{"formula": "Heusler TiNi₂Al", "experiment": "TiNi2Al (phase not stated): Young's modulus 262.3 GPa (reaction phase in brazed joint, nanoindentation)", "xc": "DFT-PBEsol", "average DOS within approximately ±0.2 eV of the Fermi level [states/eV per atom]": 0.855, "mean Fermi velocity ⟨vF⟩ [10⁵ m/s]": 2.885, "isotropic shear modulus μ (Hill approximation) [GPa]": 71.75, "E_VRH [GPa]": 190.0, "C11 [GPa]": 233.8, "C12 [GPa]": 152.9}
{"formula": "CuRhAl₂", "sg": "P4/mmm", "xc": "DFT-PBEsol", "average DOS within approximately ±0.2 eV of the Fermi level [states/eV per atom]": 0.366, "mean Fermi velocity ⟨vF⟩ [10⁵ m/s]": 6.877, "isotropic shear modulus μ (Hill approximation) [GPa]": 60.80, "E_VRH [GPa]": 163.2, "C11 [GPa]": 287.6, "C12 [GPa]": 73.59}
{"formula": "hexagonal close-packed Lu", "case": "+2% biaxial strain in the (0001) plane", "xc": "DFT-PBEsol", "average DOS within approximately ±0.2 eV of the Fermi level [states/eV per atom]": 1.614, "mean Fermi velocity ⟨vF⟩ [10⁵ m/s]": 3.147, "isotropically averaged Drude plasma energy [eV]": 4.348, "basal-plane Drude plasma energy ħω_p [eV]": 3.691, "bare c-axis plasma frequency ωp,c [eV]": 5.429, "directionally averaged resistivity–mean free path product [10⁻¹⁶ Ω m²]": 9.646}
{"formula": "ScMg₄", "sg": "I4/m", "xc": "DFT-PBEsol", "average DOS within approximately ±0.2 eV of the Fermi level [states/eV per atom]": 0.791, "C11 [GPa]": 64.65, "C12 [GPa]": 28.71, "C13 [GPa]": 29.20, "C33 [GPa]": 75.42, "C44 [GPa]": 31.13}
{"formula": "NbAl₃", "sg": "I4/mmm", "case": "on the lattice of CuAl3", "xc": "PW91+SOC", "remark": "doubtful", "average DOS within approximately ±0.2 eV of the Fermi level [states/eV per atom]": 0.134}
{"formula": "Zr₂HfCN₂", "sg": "P-3m1", "xc": "LAK", "average DOS within approximately ±0.2 eV of the Fermi level [states/eV per atom]": 0.263}
{"formula": "D022 TaNi₃", "xc": "vdW-DF", "average DOS within approximately ±0.2 eV of the Fermi level [states/eV per atom]": 0.403, "mean Fermi velocity ⟨vF⟩ [10⁵ m/s]": 4.163}
{"formula": "C11b TaNi₂", "case": "+2% uniaxial strain along [110], other dimensions held", "xc": "DFT-PBEsol", "average DOS within approximately ±0.2 eV of the Fermi level [states/eV per atom]": 0.437, "mean Fermi velocity ⟨vF⟩ [10⁵ m/s]": 4.176, "isotropically averaged Drude plasma energy [eV]": 4.206, "directionally averaged resistivity–mean free path product [10⁻¹⁶ Ω m²]": 13.08, "elastic strain energy [meV atom⁻¹]": 6.497, "longitudinal stress in uniaxial tension (+) or compression (−) [GPa]": 7.905}
{"formula": "Nb3Sb", "sg": "Pm-3n", "case": "-2.4% uniaxial strain along [001]", "xc": "DFT-PBE", "remark": "doubtful", "average DOS within approximately ±0.2 eV of the Fermi level [states/eV per atom]": 0.477}
{"formula": "TaVN2", "sg": "P-6m2", "xc": "DFT-PBEsol", "remark": "doubtful", "average DOS within approximately ±0.2 eV of the Fermi level [states/eV per atom]": 0.088}
{"formula": "face-centered tetragonal In", "case": "at 1 GPa", "xc": "PW91", "average DOS within approximately ±0.2 eV of the Fermi level [states/eV per atom]": 0.419, "mean Fermi velocity ⟨vF⟩ [10⁵ m/s]": 15.72}
{"formula": "L12 Ni3Ge", "sg": "Pm-3m", "case": "+1.6% uniaxial strain along [111]", "xc": "DFT (LDA)", "remark": "doubtful", "average DOS within approximately ±0.2 eV of the Fermi level [states/eV per atom]": 0.469}
{"formula": "2H-Ag", "xc": "MS2", "average DOS within approximately ±0.2 eV of the Fermi level [states/eV per atom]": 0.281}
{"formula": "Hf₂CN", "sg": "P-3m1", "xc": "DFT-PBE", "average DOS within approximately ±0.2 eV of the Fermi level [states/eV per atom]": 0.293, "mean Fermi velocity ⟨vF⟩ [10⁵ m/s]": 5.426}
{"formula": "OsO2", "sg": "P42/mnm", "xc": "DFT-PBE", "remark": "doubtful", "average DOS within approximately ±0.2 eV of the Fermi level [states/eV per atom]": 0.491}
{"formula": "TaTiC", "sg": "P3m1", "case": "on the lattice of TaVC", "xc": "AM05+SOC", "average DOS within approximately ±0.2 eV of the Fermi level [states/eV per atom]": 0.815, "mean Fermi velocity ⟨vF⟩ [10⁵ m/s]": 3.099}